## MgAg2GeSe4 (I-4, #82), Bi_{Ge}
the study of a defect (r²SCAN+rVV10, against HSE06's band edges) results
defect formation energy at mid-gap under the most favorable growth conditions: 1.29 eV

## Dy5Si2B8 (P4/mbm, #127)
DFT (r2SCAN) results
remark: 4f moments left out
total magnetic moment per atom: 0.00 μB per atom